Calculated properties

When orthorhombic Sc2CoNiZn2 (Pmma, #51) is calculated with DFT-r2SCAN, the DOS within ~0.4 eV of E_F is 0.781 states/eV per atom.
When InGa5AsBi5 (P3m1) is calculated with TASK, the DOS within ~0.4 eV of E_F is 0.042 states/eV per atom.
We ran DFT-r2SCAN on Ir5Co (Amm2) (spins up-up-down-down) and found that its DOS within ~0.4 eV of E_F is 1.069 states/eV per atom and its highest spin moment of any atom is 2.006 Bohr magnetons.
We ran DFT (LDA) on hexagonal Ni3In2Bi (P-6m2, #187) and found that its DOS within ~0.4 eV of E_F is 0.517 states/eV per atom.
When tetragonal Mo5Ge3 (I4/mcm, #140) (under +2.25% shear between [100] and [001]) is calculated with vdW-DF3-opt2, the DOS within ~0.4 eV of E_F is 0.689 states/eV per atom.
When orthorhombic W2Pd2AgAu (Imma, #74) (under 12 GPa pressure) is calculated with SCAN+rVV10, the DOS within ~0.4 eV of E_F is 0.410 states/eV per atom.
When tetragonal MgLaYAl (P42/mmc, #131) is calculated with optB88-vdW, the DOS within ~0.4 eV of E_F is 0.800 states/eV per atom.
When trigonal Ti3VS3Se5 (P3m1, #156) (uniaxial [1-100] strain of +3%) is calculated with BEEF-vdW, the DOS within ~0.4 eV of E_F is 0.503 states/eV per atom, the spin polarisation near the Fermi level is -0.97 % and the highest spin moment of any atom is 1.108 Bohr magnetons.
We ran WC on trigonal ZrTa5C3Ge3 (P3m1, #156) and found that its DOS within ~0.4 eV of E_F is 0.605 states/eV per atom.
When orthorhombic BaSrCuO2F2 (Cmcm, #63) is calculated with DFT-PBEsol, the DOS within ~0.4 eV of E_F is 0.160 states/eV per atom, the Hill shear modulus is 42.35 GPa, the polycrystalline Young's modulus (Hill) is 110.4 GPa, the Poisson's ratio from the Hill-averaged bulk and shear moduli is 0.304, the polycrystalline P-wave velocity is 5.191 km s⁻¹ and the polycrystalline transverse sound velocity is 2.757 km s⁻¹.
We ran DFT-PBEsol on monoclinic ordered RuNi3Si1.5Ge0.5 (Pm, #6) and found that its DOS within ~0.4 eV of E_F is 0.607 states/eV per atom.
We ran DFT-r2SCAN on MnFeCo2As2 (Pmc21) and found that its DOS within ~0.4 eV of E_F is 0.559 states/eV per atom, its spin polarisation near the Fermi level is -12.00 % and its highest spin moment of any atom is 3.493 Bohr magnetons.
When trigonal Ta2NbGe3C6 (P3m1, #156) is calculated with DFT-HSE06, the DOS within ~0.4 eV of E_F is 0.214 states/eV per atom.
When orthorhombic Ir2Sn (Pnma, #62) is calculated with WC, the DOS within ~0.4 eV of E_F is 0.563 states/eV per atom.
We ran rev-vdW-DF2 on orthorhombic ordered CrTeBr0.5I0.5 (Pmm2, #25) ((010)-layered antiferromagnetic order) and found that its DOS within ~0.4 eV of E_F is 0.292 states/eV per atom, its highest spin moment of any atom is 3.025 Bohr magnetons and its energy difference ΔE relative to the ferromagnetically initialised solution is 71.94 meV per Cr atom.
When tetragonal Cu4O3 (I41/amd, #141) (-1.6% biaxial strain parallel to (110)) is calculated with DFT-r2SCAN (remark: doubtful: the average over energy may be far from the value at the Fermi level itself, and can even change the other way), the DOS within ~0.4 eV of E_F is 0.173 states/eV per atom and the spin polarisation near the Fermi level is -6.10 %.
We ran r²SCAN+D3(BJ)-ATM on Ti2W3O12 (Pbcn) and found that its DOS within ~0.4 eV of E_F is 0.284 states/eV per atom, its spin polarisation near the Fermi level is 85.28 % and its highest spin moment of any atom is 0.590 Bohr magnetons.
When tetragonal CrPt2Cd (P4/mmm, #123) (+2.4% [110] uniaxial strain, lateral dimensions fixed) is calculated with DFT-HSE06 (remark: doubtful: the cells may be in different spin or electronic states, so their differences needn't come from the stated change), the DOS within ~0.4 eV of E_F is 0.416 states/eV per atom and the highest spin moment of any atom is 3.454 Bohr magnetons.
When orthorhombic ordered CoNiSn0.5Ge0.5 (Pmc21, #26) is calculated with BEEF-vdW, the DOS within ~0.4 eV of E_F is 0.889 states/eV per atom, the spin polarisation near the Fermi level is -32.26 % and the highest spin moment of any atom is 0.536 Bohr magnetons.
We ran DFT-r2SCAN on monoclinic Mg2CdSnSe4 (C2, #5) and found that its DOS within ~0.4 eV of E_F is 0.058 states/eV per atom and its configurational energy (Pmm2 ordering taken as zero) is 4.637 meV/atom.
When TaMoO5 (P4/nmm) is calculated with DFT-PBEsol, the DOS within ~0.4 eV of E_F is 0.348 states/eV per atom.
We ran DFT-PBEsol on tetragonal ordered ZrNbAl0.5Ga0.5 (P4/nmm, #129) and found that its DOS within ~0.4 eV of E_F is 0.844 states/eV per atom.
When spinel ZnTi2O4 is calculated with GFN1-xTB (tight binding), the DOS within ~0.4 eV of E_F is 1.288 states/eV per atom.
We ran DFT-r2SCAN on La12Ga3Al (P4/mmm) and found that its DOS within ~0.4 eV of E_F is 1.112 states/eV per atom.
When trigonal Ti2Pt3S4Se6 (P3m1, #156) (under 2 GPa pressure) is calculated with GFN1-xTB (tight binding), the DOS within ~0.4 eV of E_F is 0.944 states/eV per atom.
When trigonal ordered TaMoS3.5Te0.5 (P3m1, #156) (uniaxial [1-100] strain of -1%) is calculated with r²SCAN+D3(BJ), the DOS within ~0.4 eV of E_F is 0.350 states/eV per atom, the strain energy per atom is 1.220 meV/atom and the uniaxial stress σ (positive in tension) is -1.887 GPa.
When V2TiReS8 (Pmm2) (Pmm2 order with 0% unlike pairs) is calculated with BEEF-vdW, the DOS within ~0.4 eV of E_F is 0.352 states/eV per atom, the spin polarisation near the Fermi level is -26.10 % and the highest spin moment of any atom is 0.883 Bohr magnetons.
When rhombohedral Ga6AlN6As (R3m, #160) (under 2 GPa pressure) is calculated with DFT-r2SCAN, the DOS within ~0.4 eV of E_F is 0.122 states/eV per atom.
When orthorhombic Nb6Cr5Ni (Immm, #71) is calculated with DFT-HSE06, the DOS within ~0.4 eV of E_F is 0.619 states/eV per atom.
When rhombohedral Ga5B2P4Sb3 (R3m, #160) is calculated with DFT-r2SCAN, the DOS within ~0.4 eV of E_F is 0.076 states/eV per atom.
We ran DFT-PBEsol on orthorhombic Au6Pd2Sn3Sb (Pmm2, #25) and found that its DOS within ~0.4 eV of E_F is 0.450 states/eV per atom.
When orthorhombic CsNpAgS3 (Cmcm, #63) is calculated with LDA+SOC, the DOS within ~0.4 eV of E_F is 0.894 states/eV per atom, the highest spin moment of any atom is 2.639 Bohr magnetons and the max. abs. orbital moment on a single atom is 3.109 Bohr magnetons.